Computed values

Ti migration by the vacancy mechanism in TiC (Fm-3m) (self-diffusion) was studied in r2SCAN meta-GGA (remark: not checked against measurements; a lower path may be missing; activation energies built on it missed their lab check), where its 3D migration barrier equals 4.82 eV.
Vacancy-mediated Mn diffusion in ZrC (Fm$\bar{3}$m) (substitutional on the Zr site, paired with V_Zr) was studied in optB86b-vdW on r2SCAN geometries (remark: not checked against measurements; a lower path may be missing; activation energies built on it missed their lab check), where its 3D migration barrier equals 4.47 eV and its maximum saddle-point energy of the dopant-moving jumps, with the lowest dopant–vacancy pair as zero equals 4.37 eV.